Calculated properties

formula & symmetry & system & method & remark & result & expt. \\
\hline
YSn$_3$ intermetallic & Fm-3m & at 3 GPa & RPBE & - & density of states within about 0.2 eV of the Fermi level 0.700 states/eV per atom & - \\
LiMg intermetallic & P4/mmm & - & vdW-DF & - & density of states within about 0.2 eV of the Fermi level 0.414 states/eV per atom; mean Fermi velocity 9.162 10⁵ m/s; shear modulus (Hill average) 16.64 GPa; Young's modulus (Hill average) 40.32 GPa; elastic constant C44 31.90 GPa; Poisson's ratio (Hill average) 0.212 & - \\
zirconium titanium nitride (ZrTi$_2$N$_3$) & P-3m1 & - & TPSS & - & density of states within about 0.2 eV of the Fermi level 0.357 states/eV per atom & - \\
aluminum strontium vanadium oxide (AlSr$_2$VO$_6$) & P4/mmm & - & LDA+U & - & density of states within about 0.2 eV of the Fermi level 0.086 states/eV per atom & - \\
WSiC$_2$ & P6$_3$mc & -1.5% biaxial strain in the (0001) plane & DFT (LDA) & - & density of states within about 0.2 eV of the Fermi level 0.486 states/eV per atom & - \\
ordered Ta$_{0.75}$Nb$_{0.25}$Ru & I4/mmm & +3.6% uniaxial strain along [001], other dimensions held & DFT-PBE & - & density of states within about 0.2 eV of the Fermi level 0.871 states/eV per atom; uniaxial stress, positive in tension 11.06 GPa & - \\
V$_3$Sb$_2$Se$_3$ & P-62m & - & DFT-PBEsol & - & density of states within about 0.2 eV of the Fermi level 0.771 states/eV per atom; spin polarisation near the Fermi level 52.80 %; largest spin moment on one atom 1.140 μB & - \\
Cu & Fm-3m & - & DFT-PBEsol & - & density of states within about 0.2 eV of the Fermi level 0.296 states/eV per atom; mean Fermi velocity 10.99 10⁵ m/s; shear modulus (Hill average) 58.81 GPa; Young's modulus (Hill average) 157.7 GPa; elastic constant C11 205.5 GPa; elastic constant C44 92.09 GPa & shear modulus 48.3 GPa (fcc), Young's modulus 130 GPa (fcc), C11 168.4 GPa (cubic, single crystal, 298 K), C44 75.7 GPa (fcc) \\
half-Heusler MgAuSn & - & - & DFT-PBEsol & - & density of states within about 0.2 eV of the Fermi level 0.339 states/eV per atom; mean Fermi velocity 10.09 10⁵ m/s; Drude plasma energy (mean over directions) 6.624 eV; resistivity times mean free path, ρλ (mean over directions) 12.09 10⁻¹⁶ Ω m² & - \\
osmium silver sulfide (OsAgS$_3$) & R3c & -1% biaxial strain in the (0001) plane & revPBE & - & density of states within about 0.2 eV of the Fermi level 0.673 states/eV per atom & - \\
Hf$_3$V$_2$ intermetallic & P3m1 & on the lattice of Hf3Ta2 & DFT-PBEsol & - & density of states within about 0.2 eV of the Fermi level 1.488 states/eV per atom; spin polarisation near the Fermi level 16.76 %; largest spin moment on one atom 0.985 μB & - \\
sodium copper fluoride (NaCuF$_2$) & P4/mmm & - & DFT-PBE & doubtful & density of states within about 0.2 eV of the Fermi level 0.226 states/eV per atom & - \\
ordered Ta$_{0.4}$Nb$_{0.6}$C & P-6m2 & on the lattice of Ta2Nb3N5 & optB86b-vdW & - & density of states within about 0.2 eV of the Fermi level 0.735 states/eV per atom & - \\
AgCuAl intermetallic & P3m1 & +6.75% shear strain between [1-100] and [11-20] & MS2 & doubtful: the k-mesh, or the interpolation on it, may be too coarse & density of states within about 0.2 eV of the Fermi level 0.288 states/eV per atom & - \\
NiAgCu$_4$Al$_2$ intermetallic & R3m & - & DFT-r2SCAN & - & density of states within about 0.2 eV of the Fermi level 0.292 states/eV per atom & - \\
lead lanthanum aluminum oxide (PbLaAl$_2$O$_6$) & R32 & - & AM05 & - & density of states within about 0.2 eV of the Fermi level 0.245 states/eV per atom & - \\